Calculated properties

DFT-LDA predicts that a neutral Y-on-Sc antisite (site 2 of 2) in YSc7N8 (Fm-3m) (32-atom cell, from the pure elements) has a formation energy E_f of 1.3 eV.
r²SCAN gives a neutral Ru vacancy (site 2 of 3) in Ru7IrSi8 (Fmmm) (32-atom cell, from the pure elements) a formation energy E_f of 1.6 eV.
TM gives a neutral Te vacancy (site 1 of 4) in BeZnTe2 (Cm) (32-atom cell, from the pure elements) (remark: doubtful: it includes the strain energy of another functional's geometry) a formation energy E_f of 3.5 eV.
r²SCAN+D3(BJ)-ATM gives the neutral O vacancy (3-fold site) in bismuth vanadate (Pnna) (relative to the pure elements, supercell of 48 atoms) a formation energy E_f of 3.8 eV.
GGA-PBEsol predicts that a neutral Ni vacancy (6-fold site) in AgNi5Te8 (I-4m2) (28-atom cell, from the pure elements) has a formation energy E_f of 1.3 eV.
SevenNet-l3i5 (machine-learned potential) predicts that the neutral Pt vacancy in MgSc₂Pt₂ intermetallic (P4/mbm) (relative to the pure elements, supercell of 30 atoms) has a formation energy E_f of 2.6 eV.
PET-OMAD-S+D3(BJ) (machine-learned potential) predicts that a neutral Hg antisite on the Cd site in CdHgSSe (Pmn2₁) (relative to the pure elements, supercell of 32 atoms) has a formation energy E_f of 0.8 eV.
r²SCAN gives the neutral Sn vacancy in Ba₅Ga₂Al₃Sn intermetallic (P6̄m2) (relative to the pure elements, supercell of 44 atoms) a formation energy E_f of 2.4 eV.
rev-vdW-DF2 gives a neutral Ru antisite on the Co site in strontium ruthenium cobalt arsenide SrRuCoAs₂ (I4̄m2) (relative to the pure elements, supercell of 25 atoms) (remark: doubtful: it includes the strain energy of another functional's geometry) a formation energy E_f of 0.1 eV.
HSE predicts that the neutral Cu vacancy (9-fold site) in MgLaCu intermetallic (P6̄2m) (relative to the pure elements, supercell of 27 atoms) (remark: doubtful: it includes the strain energy of another functional's geometry) has a formation energy E_f of 0.7 eV.
MACE-MPA-0+D3(BJ) (machine-learned potential) gives the neutral Hg vacancy (next to 1 S and 3 Se) in Hg₂Zn₅S₄Se₃ (Cm) (relative to the pure elements, supercell of 42 atoms) a formation energy E_f of 0.9 eV.
HSE gives the neutral Hf vacancy (11-fold site) in Hf₆BGe₂ (P31m) (relative to the pure elements, supercell of 27 atoms) (remark: doubtful: it includes the strain energy of another functional's geometry) a formation energy E_f of 4.0 eV.
r²SCAN gives the neutral Ni vacancy in Mo₆PtNi intermetallic (P4/mmm) (relative to the pure elements, supercell of 32 atoms) a formation energy E_f of 2.9 eV.
GGA-PBEsol predicts that the neutral Cr vacancy in Mo₂CrIr₅ intermetallic (Amm2) (relative to the pure elements, supercell of 32 atoms) has a formation energy E_f of 2.7 eV.
PET-MAD-S 1.6 (machine-learned potential) predicts that the neutral W vacancy (site 1 of 5) in W₅MoIr₅Cu intermetallic (Pm) (relative to the pure elements, supercell of 24 atoms) has a formation energy E_f of 2.8 eV.
r²SCAN predicts that a neutral In antisite on the P site (site 3 of 4) in In₆GaP₄As₃ (P1) (relative to the pure elements, supercell of 28 atoms) has a formation energy E_f of 2.5 eV.
r²SCAN predicts that a neutral Pd vacancy (site 2 of 3) in Pd5Au2Ag (Pbam) (32-atom cell, from the pure elements) has a formation energy E_f of 1.1 eV.
PET-OMAD-S (machine-learned potential) predicts that a neutral Ge antisite on the Si site in Ba₂CuGeSi₂ (Fmmm) (relative to the pure elements, supercell of 24 atoms) has a formation energy E_f of -0.2 eV.
r²SCAN gives the neutral Bi vacancy in barium bismuth tantalum oxide Ba₂BiTaO₆ (R3̄) (relative to the pure elements, supercell of 40 atoms) (remark: doubtful: the k-mesh, or the interpolation on it, may be too coarse) a formation energy E_f of 4.5 eV.
DFT-LDA predicts that a neutral Sc antisite on the Pt site (site 2 of 2) in ScPt₂Zn intermetallic (I4̄m2) (relative to the pure elements, supercell of 36 atoms) (remark: doubtful: it includes the strain energy of another functional's geometry) has a formation energy E_f of 0.3 eV.
GGA-PBEsol gives the neutral Zr vacancy in zirconium titanium carbide Zr₂Ti₃C₅ (R3̄m) (relative to the pure elements, supercell of 40 atoms) a formation energy E_f of 9.3 eV.
optB88-vdW predicts that a neutral Cd vacancy in Cd2HgZnSe4 (P-4m2) (32-atom cell, from the pure elements) (remark: doubtful: it includes the strain energy of another functional's geometry) has a formation energy E_f of 2.6 eV.
GGA-PBEsol gives a neutral Cu antisite on the Sn site in a sheet of copper tin bromide Cu₂SnBr₆ (relative to the pure elements, supercell of 36 atoms) a formation energy E_f of 2.5 eV.
r²SCAN predicts that the neutral N vacancy (site 6 of 8) in indium gallium aluminum nitride In₆GaAlN₈ (Pm) (relative to the pure elements, supercell of 32 atoms) has a formation energy E_f of 1.8 eV.
SOGGA gives the neutral N vacancy (site 4 of 4) in Ga₅N₄As (R3m) (relative to the pure elements, supercell of 30 atoms) (remark: doubtful: it includes the strain energy of another functional's geometry) a formation energy E_f of 1.4 eV.
r²SCAN+rVV10 gives the neutral Rh vacancy in scandium rhodium nickel boride ScRhNi₂B (P4/mmm) (relative to the pure elements, supercell of 30 atoms) (remark: doubtful: it includes the strain energy of another functional's geometry) a formation energy E_f of 0.1 eV.
r²SCAN+SOC predicts that a neutral Ag vacancy in BaMg2AgSi (I4mm) (25-atom cell, from the pure elements) (remark: doubtful: it includes the strain energy of another functional's geometry) has a formation energy E_f of 1.0 eV.
DFT-LDA gives the neutral Te vacancy (5-fold site) in calcium lanthanum telluride CaLa₆Te₈ (I4/mmm) (relative to the pure elements, supercell of 30 atoms) (remark: doubtful: it includes the strain energy of another functional's geometry) a formation energy E_f of 4.4 eV.
PET-MAD-S 1.6 (machine-learned potential) gives a neutral W-on-V antisite in VW3 (Fm-3m) (32-atom cell, W-rich) a formation energy E_f of 0.0 eV.
DFT-LDA predicts that the neutral Cs vacancy (next to 4 As, 4 Ca, 4 Cs and 2 P) in Cs₂Ca₂PAs (P4mm) (relative to the pure elements, supercell of 48 atoms) (remark: doubtful: it includes the strain energy of another functional's geometry) has a formation energy E_f of 2.6 eV.
r²SCAN+D3(BJ) gives a neutral Mo-on-W antisite (next to 6 Se) in W3MoSSe7 (Cm) (24-atom cell, from the pure elements) a formation energy E_f of -0.4 eV.
r²SCAN predicts that the neutral Zn vacancy (next to 1 Ti and 10 Zn) in TiZn₆ intermetallic (R3̄m) (28-atom cell, Zn-rich growth conditions) has a formation energy E_f of 1.0 eV.